Calculated properties

[DFT-r2SCAN] Cd8O2Se5S (space group P1, no. 1): calculated energy gap = 0.7 eV